Computed values

Within PBE+D3(BJ), arsenic on the selenium site (site 4 of 4) in monoclinic WSSe (Cm) (25% As doping) is found to have a lattice parameter a of 25.39 angstrom, a lattice parameter b of 3.217 angstrom, a c of 5.544 angstrom, a mean dopant–neighbour distance over the 3 closest atoms of 2.556 angstrom and an atomic volume change ΔΩ/Ω_0 of -0.997 %.
cubic Sn3SiC4 (P-43m) was studied in DFT (PBE), where its lattice parameter a equals 4.902 angstrom.
A (10-10) thin film of GaAl5N6 (film thickness ca. 9 Å, Miller–Bravais indices {11-20} in the underlying hexagonal lattice) was studied in DFT (PBEsol), where its lattice parameter a equals 5.024 angstrom, its lattice parameter b equals 5.409 angstrom, its avg. NN distance r_NN equals 1.849 angstrom and its vertical distance between the top and bottom atoms equals 7.929 angstrom.
Within DFT (PBEsol), gallium on the germanium site (6-fold site) in monoclinic CoNi3Ge2Si2 (Pm) (25% Ga doping) is found to have a lattice parameter a of 5.306 angstrom, a lattice parameter b of 3.208 angstrom, a c of 5.795 angstrom, a mean dopant–neighbour distance over the 6 closest atoms of 2.409 angstrom and an atomic volume change ΔΩ/Ω_0 of -0.166 %.
monoclinic In2SeS (Pm) was studied in r2SCAN+D3(BJ), where its lattice parameter a equals 6.829 angstrom, its lattice parameter b equals 3.949 angstrom and its c equals 8.634 angstrom.
Within DFT (PBEsol), trigonal In2AlP3 (P-3m1) is found to have a lattice parameter a of 3.767 angstrom and a c of 9.205 angstrom.
Within DFT (PBE), B substituting for C (site 1 of 6) in MoSi2C3 (P3m1) (1 in 24) is found to have a lattice parameter a of 3.110 angstrom, a c of 16.26 angstrom, a mean dopant–neighbour distance over the 4 closest atoms of 2.108 angstrom and an atomic volume change ΔΩ/Ω_0 of 0.474 %.
Within DFT (PBEsol), rhombohedral ZnHgSSe (R3m) is found to have a lattice parameter a of 4.072 angstrom, a c of 19.95 angstrom, a mass density of 6.556 g/cc, an avg. NN distance r_NN of 2.405 angstrom and a minimum atomic pair distance r_min of 2.307 angstrom.
orthorhombic Fe3NiB2 (Fmm2) was studied in DFT (PBEsol), where its lattice parameter a equals 4.165 angstrom, its lattice parameter b equals 7.036 angstrom, its c equals 7.093 angstrom, its mass density equals 7.919 g/cc, its avg. NN distance r_NN equals 2.118 angstrom and its minimum atomic pair distance r_min equals 2.083 angstrom.
Germanium on the indium site in rhombohedral InBP2 (R3m) (1/7 substitution) was studied in DFT (PBEsol), where its lattice parameter a equals 3.595 angstrom, its c equals 18.77 angstrom, its mean dopant–neighbour distance over the 4 closest atoms equals 2.335 angstrom and its atomic volume change ΔΩ/Ω_0 equals -2.039 %.
TiNiSi (F-43m) was studied in DFT (PBEsol), where its lattice parameter a equals 5.517 angstrom.
Gallium on the titanium site in monoclinic TiSnS4 (C2/m) (25% Ga doping) was studied in PBE+D3(BJ), where its lattice parameter a equals 12.51 angstrom, its lattice parameter b equals 3.565 angstrom, its c equals 6.227 angstrom, its mean dopant–neighbour distance over the 6 closest atoms equals 2.478 angstrom and its atomic volume change ΔΩ/Ω_0 equals -0.899 %.
Manganese on a lattice site (site 1 of 2) in R8 Ge (2.5% Mn doping, +2.4% biaxial strain in the (0001) plane) was studied in DFT (PBE), where its lattice parameter a equals 10.26 angstrom, its c equals 5.817 angstrom, its mean dopant–neighbour distance over the 4 closest atoms equals 2.566 angstrom and its atomic volume change ΔΩ/Ω_0 equals -1.182 %.
FeCo2Ni5 (Pm) was studied in DFT (PBEsol), where its lattice parameter a equals 4.914 angstrom, its lattice parameter b equals 2.444 angstrom, its c equals 6.969 angstrom, its mass density equals 9.268 g/cc, its avg. NN distance r_NN equals 2.440 angstrom and its conventional unit cell angle β equals 90.03 degrees.
Within DFT (PBE), hafnium on the niobium site in orthorhombic TiNbN2 (Pmm2) (1/8 substitution) is found to have a lattice parameter a of 2.796 angstrom, a lattice parameter b of 2.942 angstrom, a c of 5.092 angstrom, a mean dopant–neighbour distance over the 6 closest atoms of 2.233 angstrom and an atomic volume change ΔΩ/Ω_0 of 0.721 %.
tetragonal Co2P (I4/mmm) (+1.5% biaxial strain in the (001) plane) was studied in DFT (PBEsol), where its lattice parameter a equals 3.657 angstrom and its c equals 5.053 angstrom.